Calculated properties

At the LDA level, GaCo₂Y₂ (P4/mbm) shows a magnetic moment of 0.08 Bohr magnetons per atom.

At the r2SCAN+SOC level, a (001) slab of PtCo (about 7 Å thick, with Ni for the outermost Pt) shows a magnetic moment of 1.33 Bohr magnetons per atom.

At the r²SCAN level, CuNi₅ (P4/mmm) shows a magnetic moment of 0.57 Bohr magnetons per atom.

At the GGA-PBEsol level, Bi₂Fe(101) (I4/mcm) (6.5 Å film) shows a magnetic moment of 0.76 Bohr magnetons per atom.

According to GGA-PBEsol, Ru₃VSi₂(110) (P4/mmm) (8.2 Å film) has a magnetic moment of 0.00 Bohr magnetons per atom.

According to GGA-PBEsol, CrIn₂TeO₈ (Cmmm) has a magnetic moment of 0.17 Bohr magnetons per atom.

At the HSE level, a (100) slab of MnGe₄Se₅ (about 9 Å thick, with Pb for the outermost Ge) shows a magnetic moment of 0.50 Bohr magnetons per atom.

According to GGA-PBEsol, BaSrRu2Ir2O12 (C2) has a magnetic moment of 0.11 Bohr magnetons per atom.

At the r²SCAN level, the (110) surface of ScZrRuCo (P4mm) (9.0 Å film) shows a magnetic moment of 0.17 Bohr magnetons per atom.

At the GGA-PBEsol level, Ni₆PdCo₅(010) (Cmmm) (5.2 Å film) shows a magnetic moment of 1.18 Bohr magnetons per atom.

According to LDA, Mo₂VCsO₈(101̄0) (P3̄m1) (9.8 Å film) has a magnetic moment of 0.17 Bohr magnetons per atom.

At the GGA-PBEsol level, Mg2MnBr6 (P-31m) shows a magnetic moment of 0.56 Bohr magnetons per atom.

At the r²SCAN level, InNi₃Ag (C2/m) shows a magnetic moment of 0.19 Bohr magnetons per atom.

At the HSE level, NiMg₄O₅ (C2/m) shows a magnetic moment of 0.20 Bohr magnetons per atom.

At the GGA-PBEsol level, Pd₂PtCo₃(100) (C2/m) (10.9 Å film) shows a magnetic moment of 1.10 Bohr magnetons per atom.

At the r2SCAN+D3(BJ)-ATM level, Nb2TiVO8 (Cmmm) shows a magnetic moment of 0.24 Bohr magnetons per atom.